Calculated properties

[the study of doping limits (r2SCAN, against HSE06's band edges)] SrCaMgSi2O7 [P21]: n-type dopability limit below the conduction-band minimum (CBM) = 0.50 eV, lowest Fermi level attainable by p-type doping, referenced to the VBM = 1.91 eV
[the study of doping limits (r2SCAN+rVV10, against HSE06's band edges)] In2AsP [P-4m2]: n-type dopability limit below the conduction-band minimum (CBM) = -1.05 eV, lowest Fermi level attainable by p-type doping, referenced to the VBM = -0.52 eV, lesser of the p-type doping limit above EV and the n-type doping limit below EC = -1.05 eV
[the study of doping limits (r2SCAN, against HSE06's band edges)] Ca4Bi2O9 [P-3c1]: n-type dopability limit below the conduction-band minimum (CBM) = -0.34 eV, lowest Fermi level attainable by p-type doping, referenced to the VBM = 1.79 eV
[the study of doping limits (r2SCAN, against HSE06's band edges)] KGaSb4 [Pnma]: n-type dopability limit below the conduction-band minimum (CBM) = -0.45 eV, lowest Fermi level attainable by p-type doping, referenced to the VBM = -0.26 eV